Crystal; Space group; Case; Method; Result
BiSF; P63mc; -; optPBE-vdW; V/N 22.3 Å3/atom
Zn5S3SeTe; R3m; +3% biaxial strain in the (10-10) plane, other dimensions held; r2SCAN; "mean nearest-neighbor separation 2.422 Å; shortest Se–X distance (X in the first shell) 2.470 Å; largest Se–ligand distance in the first coordination shell 2.515 Å"